| Crystal | Symmetry | System | Functional | Remark | Result |
|---|---|---|---|---|---|
| tetragonal intermetallic RuCuAg | I4mm, No. 107 | neutral Cu on the Ru site, 27 atoms per supercell, pure elements as reference | PBEsol | - | formation energy -0.85 eV |
| monoclinic intermetallic WMo | C2/m, No. 12 | neutral vacant Mo site (next to 4 Mo and 4 W), calculated in a cell of 24 atoms | r2SCAN | - | density of states within about 0.4 eV of the Fermi energy 0.539 states/eV per atom |
| α-argentic fluoride | - | free-standing 2D crystal, 1-layer | PET-MAD-S 1.6 (machine-learned potential) | doubtful: it includes the strain energy of another functional's geometry | E_form -1.19 eV atom⁻¹ |
| tetragonal rutile tin(IV) oxide(001) surface | - | film thickness 8.1 Å | revPBE+D3(BJ) | - | surface formation energy 2.23 J/m² |
| beta-InSe | P63/mmc | sheet, 3 layers | LDA | - | ionization potential 5.74 eV |
| rhombohedral Cd5SSe2Te2(11-20) surface | R3m, No. 160 | film thickness 6.7 Å | PBEsol | doubtful: it includes the strain energy of another functional's geometry | surface formation energy 0.30 J/m² |
| Cu2O | Pn-3m | (111) surface, 12.1 Å film | rigid-ion Morse (force field) | - | surface formation energy 0.73 J/m² |
| trigonal cesium platinum carbide Cs2PtC2(11-20) surface | P-3m1, No. 164 | film thickness 8.4 Å | PBEsol | - | ionization potential 2.27 eV |
| monoclinic Co2GeSi(001) surface | P21, No. 4 | film thickness 8.9 Å | PBEsol | doubtful: it includes the strain energy of another functional's geometry | surface formation energy 2.20 J/m² |
| orthorhombic lead silicide Pb3Si5 | Pmm2, No. 25 | B-for-Si substitution (site 2 of 5), 1 of 20 replaced | r2SCAN | - | energy of substitution 0.29 eV |
| chalcopyrite CuGaSe2 | I-42d | (110) surface, 7.9 Å film | HSE06 | - | ionization potential 5.84 eV |
| Hf2Se3S3 | Pm | - | PET-MAD-S 1.6+D3(BJ) (machine-learned potential) | - | volume 21.9 Å^3/atom |